- rearranged form of fluorinated α-Al2O3(1-102), with terminal F and bridging F, after adsorbing 4.9 HF per nm², 1.22 nm² cell: r2SCAN+rVV10 (remark: a rebuilt layer, which a real surface needn't reach) mean net Bader charge before modification, lifted surface Al atoms bonded to 3 added F atoms 2.62 e, final mean Bader charge on lifted surface Al with 3 bonds to added F 2.65 e, mean length of the intact back bonds to F, O before the modification (lifted surface Al bonded to 3 F of the added atoms) 1.818 Å, mean length of the intact back bonds to F, O after the modification (lifted surface Al bonded to 3 F of the added atoms) 1.807 Å
- Ir(100) + 13.6 N/nm² (adsorbed on the bare surface), 1.18 nm² cell: r2SCAN+rVV10 (remark: a rebuilt layer, which a real surface needn't reach) avg. Bader partial charge prior to modification, surface Ir binding 2 added N -0.03 e, avg. Bader partial charge, surface Ir carrying 2 added N, after modification 0.51 e, average initial length of the Ir–Ir back bonds left unbroken by the modification, for surface Ir atoms that bond to 2 added N 2.677 Å, dbb(Ir–Ir), mean over intact back bonds, after modification, surface Ir bonded to 2 added N 2.761 Å